Calculated properties

With r2SCAN, we obtain for V3SeCl7 (P3m1) (bands: r2scan) a W (frontier d-orbital bandwidth) of 1.44 eV, a maximum hopping amplitude t_max of the frontier d bands of 0.431 eV and a spread of the on-site energies of the frontier d orbitals of 0.23 eV.

With r2SCAN, we obtain for YVO3 (Pnma) (bands: r2scan) a W (frontier d-orbital bandwidth) of 1.63 eV, a maximum hopping amplitude t_max of the frontier d bands of 0.194 eV and a spread of the on-site energies of the frontier d orbitals of 0.22 eV.